First-principles data

r²SCAN run on orthorhombic In₄CuBa (space group Pmma, #51) finished: optical absorption per unit volume of a small spherical particle in water between 400 and 700 nm = 11 μm²/μm³, optical absorption per unit volume of a small spherical particle in water between 700 and 1350 nm = 3.4 μm²/μm³
r2SCAN+rVV10 run on tetragonal Bi₂GaBa (space group P4/mmm, #123) finished: optical absorption per unit volume of a small spherical particle in water between 400 and 700 nm = 16 μm²/μm³, optical absorption per unit volume of a small spherical particle in water between 700 and 1350 nm = 3.2 μm²/μm³
r²SCAN run on Na8AuHg2 (space group C2/m) finished: optical absorption per unit volume of a small spherical particle in water between 400 and 700 nm = 53 μm²/μm³, optical absorption per unit volume of a small spherical particle in water between 700 and 1350 nm = 5.3 μm²/μm³
r²SCAN run on tetragonal PdBaGe₃ (space group I4mm, #107) finished: optical absorption per unit volume of a small spherical particle in water between 400 and 700 nm = 15 μm²/μm³, optical absorption per unit volume of a small spherical particle in water between 700 and 1350 nm = 6.4 μm²/μm³
r²SCAN run on tetragonal Pt₉TiSc₂ (space group P4/mmm, #123) finished: optical absorption per unit volume of a small spherical particle in water between 400 and 700 nm = 7.3 μm²/μm³, optical absorption per unit volume of a small spherical particle in water between 700 and 1350 nm = 2.9 μm²/μm³
r2SCAN+rVV10 run on monoclinic Y₆PTe₃Se₂ (space group C2/m, #12) finished: optical absorption per unit volume of a small spherical particle in water between 400 and 700 nm = 23 μm²/μm³, optical absorption per unit volume of a small spherical particle in water between 700 and 1350 nm = 11 μm²/μm³
r²SCAN run on tetragonal Al₂Ga₂SrBa (space group P4mm, #99) finished: optical absorption per unit volume of a small spherical particle in water between 400 and 700 nm = 12 μm²/μm³, optical absorption per unit volume of a small spherical particle in water between 700 and 1350 nm = 3.7 μm²/μm³
r²SCAN run on orthorhombic Zn₅Au₆Pd (space group Cmmm, #65) finished: optical absorption per unit volume of a small spherical particle in water between 400 and 700 nm = 21 μm²/μm³, optical absorption per unit volume of a small spherical particle in water between 700 and 1350 nm = 1.9 μm²/μm³